- dissociation step *CH$_{3}$C → *CH$_{3}$ + *C on the (0001) facet of Co: optB88-vdW//rev-vdW-DF2 (remark: the same calculation in rev-vdW-DF2 missed its lab check) activation energy from the adsorbed reactant 1.76 eV
- Si-O bond breaking by OH⁻(aq) in SiO$_{2}$ modeled as a SiF$_{3}$-OSi(OH)F$_{2}$ cluster, 3 further explicit waters, etchant at 1 mol/L, associative path: PBE0-D3(BJ)/SMD//B3LYP-D4 (remark: this method missed its lab check) Gibbs energy of the fourth transition state relative to the separated reactants (Si-O breaks and 3 H transfers, 25 °C) -34.7 kJ/mol, product-complex free energy at 25 °C, referenced to the free reactants -86.3 kJ/mol
- gas-phase protolysis Rh(acac)(cod) + N2H4 → Rh(NH2NH)(cod) + Hacac, Hacac: acetylacetone (enol), acac: acetylacetonate, cod: 1,5-cyclooctadiene: PW6B95-D3(BJ)//ωB97X-D3(BJ) (remark: the same calculation in ωB97M-V missed its lab check on transition metals' reaction enthalpies) ΔH$_{rxn}$ at 298 K 98.0 kJ/mol
- vacant O site near the boundary between non-crystalline Al$_{2}$O$_{3}$ and non-crystalline InGa$_{3}$Zn$_{2}$O$_{8}$, 6.7 Å into the amorphous InGa3Zn2O8 from interface 2, total charge +1, reaction: H in the O vacancy → the vacancy + H on a nearby anion: r2SCAN + harmonic transition-state theory (remark: one path at one site in one model; an end point may not be fully relaxed; more than one step, with one saddle converged; only H's modes are counted; no tunnelling; not checked against measurements) k$_{H}$/k$_{D}$ for the forward reaction at 125 °C 1.7, k$_{H}$/k$_{D}$ for the forward reaction at 400 °C 1.5
- aqueous reaction H8F2O5Si5 (SMILES F[Si]1(F)O[SiH2]O[SiH2]O[SiH2]O[SiH2]O1) + H3PO4 → SiF2(OP(O)(OH)2)(OSiH2OSiH2OSiH2OSiH2OH), undissociated molecules at 1 mol/L in pure water, no explicit solvent: ωB97M-V/C-PCM//B3LYP-D4 (remark: checked against only a few measurements) free energy of reaction ΔG$_{r}$ (T = 25 °C) 44.5 kJ/mol
- 4H-SiC (P6$_{3}$mc), Au$_\text{Si}$ defect, on the hexagonal site of Si, net spin 2 μB at charge -1 and 1 μB at charge -2: HSE06 + one-dimensional multiphonon theory (remark: from an extrapolated curve; other routes probably dominate; such values missed their lab check badly, and real capture can be far faster) electron trapping cross-section at 300 K, direct multiphonon mechanism, trap charge -1 before capture 9.5e-21 cm², electron trapping cross-section at 150 K, direct multiphonon mechanism, trap charge -1 before capture 1.4e-21 cm², electron trapping cross-section at 450 K, direct multiphonon mechanism, trap charge -1 before capture 3.7e-20 cm², direct multiphonon rate coefficient for electron capture at T = 300 K into the defect with initial charge q = -1 1.9e-13 cm³/s, apparent activation energy for thermally activated electron capture, from σ$_{n}$(T) near 300 K, capture at charge -1 0.08 eV
- the aqueous conversion of [Cd(H2O2)(OH)2(H2O)3] (octahedral, singlet, ligand bound by 1 OH, protonated at O and coordinated O) to [Cd(HO2)(OH)(H2O)4] (octahedral, singlet, ligand bound by 1 O, protonated at O), balanced by liquid water; ligand, in any protonation state: peroxide: ωB97M-V/SMD//B3LYP-D4 with 12 explicit outer waters and a learned potential's vibrations (remark: not checked against measurements; unsure by about 10 kJ/mol; a species often fell apart among outer waters) standard ΔG at 25 °C 13.0 kJ/mol
- amorphous InGaZnO$_{4}$ with 6.9 OH groups/nm², surface Ga atom (bonded to 5 O; 2.1 Å below the adsorbate-free surface's top heavy atom) beside intact adsorbed InCl3, coverage 0.86 per nm²: r2SCAN ΔSCF on r2SCAN+rVV10 geometries (remark: its lab check passed, but had no case like this; one small patch, and a learned potential made the glass; the surface is metastable, as it has a lower form; partly dissociated, with a bond stretched by over 18%; its calibration, in a metal, may not carry over; a bond of the surface opens) Ga 2p3/2 core-level binding energy (CLBE, from the surface's pre-adsorption vacuum level, aligned to one measured peak) 1121.86 eV